Computed values

Interstitial H in AgZnPO4 in P21/c (in the growth that favours it most) was studied in r²SCAN with HSE06 band edges, where its formation energy at the VBM for charge state +1 equals -0.61 eV, its formation energy at the VBM for charge state 0 equals 2.28 eV and its formation energy at the VBM for charge state -1 equals 4.76 eV.

Within r²SCAN+rVV10, the tetragonal AgCuCdSnSe4(110) surface in I-4 (outermost layer Se, subsurface AgCd) is found to have an E_vac − EF of 5.6 eV.

Within r²SCAN with HSE06 band edges, the H interstitial in cubic titanium orthosilicate in F-43m is found to have a number of unpaired electrons in the +1 charge state of 0.00, a number of unpaired electrons in the 0 charge state of 1 and a number of unpaired electrons in the -1 charge state of 0.00.

Within r²SCAN, the (10-110) surface of ScHf4N5 in R-3m (ending in ScHf4N5 over ScHf4N5) is found to have a perpendicular relaxation of the outermost nitrogen atoms away from the slab's central plane of 0.05 Å, a perpendicular relaxation of the outermost hafnium atoms away from the slab's central plane of -0.12 Å and a perpendicular relaxation of the outermost scandium atoms away from the slab's central plane of -0.07 Å.